Calculated properties

crystal	space group	measured	method	remark	result
YInCl4	C2/c, No. 15	-	G0W0 with the Bethe-Salpeter equation (from r²SCAN)	-	energy of the lowest direct exciton by G0W0 and the Bethe-Salpeter equation 5.06 eV; calculated binding energy of the exciton that the optical gap counts 0.64 eV
L21 Co2TiAl	-	-	r2SCAN	-	volume 12 Å³/atom
Mg2SnSe4	I-4, No. 82	-	HSE06	-	calculated least direct gap 2.34 eV
BiSb2O4Cl	P4/mmm, No. 123	-	r²SCAN+rVV10	-	energy of formation -1.4 eV/atom
NdCoGe	P4/nmm, No. 129	-	r2SCAN	4f moments left out	net moment 0.0 μB/atom
KMnTe2	I-4m2, No. 119	-	r²SCANh	-	calculated band gap 0.0 eV
HfRhSi	Pnma, No. 62	-	r2SCAN	-	density 10.97 g/cm³; cohesive energy 6.61 eV/atom; states at Fermi level 0.64 per eV per atom
He2NiO2	R-3m, No. 166	-	r²SCAN+rVV10	-	shear modulus 18 GPa; Young's modulus 45 GPa
lithium metaborate (LiBO2)	R3, No. 146	-	r²SCANh	-	net moment 0.0 μB/atom
VRu	Pmma, No. 51	-	r2SCAN	-	largest atomic moment 0.63 μB; magnetisation 0.00 T; size of the spin polarisation at Fermi level 0.0 %; lead of parallel spins over the best other order -13 meV per magnetic atom
bismuth monotelluride (BiTe)	Fm-3m, No. 225	BiTe (tsumoite, hexagonal, P-3m1): density = 8.16 g/cm³	r²SCAN+rVV10	-	density 8.38 g/cm³; energy above competing phases 162 meV/atom; states at Fermi level 0.73 per eV per atom
CsTe	Pnma, No. 62	-	PBE	-	volume 53 Å³/atom